crystal	symmetry	case	theory	result
dinitrogen trioxide	P2<sub>1</sub>2<sub>1</sub>2<sub>1</sub>	-	HSE06+D3	theoretical band gap 2.9 eV
CsCuZnTe<sub>2</sub>	I-4m2	-	r2SCAN	theoretical least direct gap 1.09 eV
Ni<sub>2</sub>PdSn<sub>4</sub>	C2/m	-	r2SCAN	energy of formation -0.3 eV per atom
Nb<sub>2</sub>MoO<sub>8</sub>	Cmm2	-	HSE06, on the structure from r2SCAN+rVV10, of the electrons alone, at long wavelengths	birefringence in HSE06 0.204; refractive index in HSE06 2.393
BaTi<sub>2</sub>SnO<sub>6</sub>	R3m	-	r2SCAN with the gap of HSE06, with independent particles	highest principal refractive index at 532 nm 2.62
Th<sub>2</sub>BiTe	P4/mmm	-	r2SCAN+rVV10	density 11.32 g/cm³; cohesive energy 5.38 eV/atom; states at Fermi level 0.63 per eV per atom
CaAlSiO<sub>3</sub>N	Pnma	-	r2SCAN	volume 9 Å³ per atom
VNiH<sub>3</sub>	Cmcm	nonmagnetic calculation	r2SCAN	density 5.76 g/cm³; cohesive energy 3.34 eV/atom; states at Fermi level 0.358 per eV per atom
Dy6SbO12	R-3	-	Meep, on r2SCAN with the gap of HSE06	wire-grid extinction ratio at 193 nm 5.3 dB; wire-grid transmittance at 193 nm 70 %
B6C	Cmcm	-	r2SCAN	shear modulus 170 GPa; Young's modulus 406 GPa
Ti2NbC3	P-3m1	(01-12) surface	r2SCAN	surface energy 1.6 J/m²
Y5Zr6NbN12	P4/mmm	(111) surface	PBEsol	surface energy 1.3 J/m²
Na2HfO3	C2/m	-	HSE06	theoretical band gap 6.4 eV
Mg<sub>3</sub>Zr<sub>12</sub>N<sub>16</sub>	R-3m	-	r2SCAN	contrast of the reflectance between polarisations at 633 nm 22 points; mean ε2 of the transitions between bands from 800 to 2500 nm 9.7; mean absorption of a small sphere in water from 700 to 1350 nm 6.1 μm² per μm³; mean absorption of a small sphere in water from 400 to 700 nm 12.3 μm² per μm³
NaInSb2	P21	-	r2SCAN+rVV10	net moment 0.0 μB per atom
Ta2V4O9	P-3c1	-	r2SCAN+U with independent particles and r2SCAN+U's gap	spread of the onset of absorption between polarisations 0.05 eV; electronic permittivity by independent particles 6.57; absorption coefficient at 589 nm 22.18 per μm; limiting solar efficiency of a film 30 nm thick 17.8 %